First-principles data

YAlO3 (yttrium monoaluminate) in P21/m; LDA (remark: without LO-TO splitting); highest optical phonon frequency at Γ 786 cm-1
B2NP in P-4m2; GGA-PBEsol (remark: without LO-TO splitting); highest optical phonon frequency at Γ 910 cm-1
WOCl4 (tungsten tetrachloride oxide) in I4; r2SCAN+rVV10 (remark: without LO-TO splitting); highest optical phonon frequency at Γ 821 cm-1
NaAuZn2Sn in I4mm; GGA-PBEsol (remark: without LO-TO splitting); highest optical phonon frequency at Γ 180 cm-1
hcp metallic silver, sheared by +6.75% between the [0001] and [11-20] axes; GGA-PBEsol (remark: without LO-TO splitting); highest optical phonon frequency at Γ 178 cm-1
ilmenite-type ZnSnO3 in R-3, +1.2% uniaxial strain along [0001]; WC (remark: without LO-TO splitting); highest optical phonon frequency at Γ 600 cm-1
Y2AsTe in R3m; SevenNet-0 (machine-learned potential) (remark: without LO-TO splitting); highest optical phonon frequency at Γ 172 cm-1
Ga2Al2As3Sb in C2; GFN1-xTB (tight binding) (remark: without LO-TO splitting); highest optical phonon frequency at Γ 339 cm-1
HfZn3 in P4/mmm; LDA (remark: without LO-TO splitting); highest optical phonon frequency at Γ 230 cm-1
Tl2MgSiS4 in I-42m, fixed K2MgSiS4 cell; r²SCAN (remark: without LO-TO splitting); highest optical phonon frequency at Γ 511 cm-1
Li4Sn2Se3STe2 in P1; r²SCAN (remark: without LO-TO splitting); highest optical phonon frequency at Γ 375 cm-1
BeHg2Zn2Se5 in I-4m2; HSE (remark: without LO-TO splitting); highest optical phonon frequency at Γ 479 cm-1
Zr2Ge in I4/mcm; BEEF-vdW (remark: without LO-TO splitting); highest optical phonon frequency at Γ 258 cm-1
ReB2-type RuB2 in P63/mmc; r²SCAN (remark: without LO-TO splitting); highest optical phonon frequency at Γ 701 cm-1
In2B2AsSb3 in P-4m2; HSEsol (remark: without LO-TO splitting); highest optical phonon frequency at Γ 550 cm-1
Zr4V3CrGe4 in C2/m, external pressure of 5 GPa; GGA-PBEsol (remark: without LO-TO splitting); highest optical phonon frequency at Γ 326 cm-1